| Crystal | Symmetry | Functional | Result |
|---|---|---|---|
| ordered HfTaSeTe0.5S2.5 | Cm | r2SCAN+rVV10 | ρ_calc 7.069 g/cc; nearest-neighbor distance averaged over all atoms 2.533 Å; cell length a 12.33 Å; cell length b 7.084 Å; length of lattice vector c 8.670 Å; β (conventional cell) 133.7 deg |
| ordered In2Si0.5Ge0.5S5 | P1 | DFT-HSE06 | ρ_calc 3.205 g/cc; nearest-neighbor distance averaged over all atoms 2.247 Å; cell length a 7.314 Å; cell length b 7.608 Å; length of lattice vector c 10.12 Å; average bond length from Ge to its 4 closest atoms 2.231 Å |
| Nb3VO10 | P1 | DFT-r2SCAN | ρ_calc 4.303 g/cc; nearest-neighbor distance averaged over all atoms 1.803 Å; cell length a 5.476 Å; cell length b 5.477 Å; length of lattice vector c 6.582 Å; average bond length from Nb to its 6 closest atoms 2.013 Å |
| ordered Zn0.5Cd0.5S0.25Te0.75 | Cmm2 | DFT-HSE06 | ρ_calc 5.425 g/cc; nearest-neighbor distance averaged over all atoms 2.559 Å; cell length a 8.664 Å; cell length b 8.744 Å; length of lattice vector c 6.225 Å; average bond length from Cd to its 4 closest atoms 2.756 Å |
| Ti2Pt2Co3Cu | Pm | DFT-r2SCAN | ρ_calc 11.44 g/cc; nearest-neighbor distance averaged over all atoms 2.527 Å; cell length a 4.678 Å; cell length b 4.308 Å; length of lattice vector c 5.234 Å; β (conventional cell) 91.46 deg |
| Y4CoNi2Ga | Pmm2 | DFT-PBEsol | ρ_calc 6.207 g/cc; nearest-neighbor distance averaged over all atoms 2.663 Å; cell length a 3.757 Å; cell length b 4.142 Å; length of lattice vector c 10.35 Å; average bond length from Co to its 2 closest atoms 2.456 Å |
| La2Ir2Ga3 | C2/m | DFT-r2SCAN | ρ_calc 10.00 g/cc; nearest-neighbor distance averaged over all atoms 2.728 Å; cell length a 10.72 Å; cell length b 4.147 Å; length of lattice vector c 7.322 Å; β (conventional cell) 117.2 deg |
| GaAlS3 | R3c | DFT-r2SCAN | ρ_calc 3.628 g/cc; nearest-neighbor distance averaged over all atoms 2.376 Å; cell length a 6.087 Å; length of lattice vector c 16.51 Å; average bond length from Ga to its 6 closest atoms 2.466 Å |